Computed values

Q: What does r²SCAN give for FeNi14As in P4/mmm?
A: The mean atomic volume is 10.8 Å^3/atom.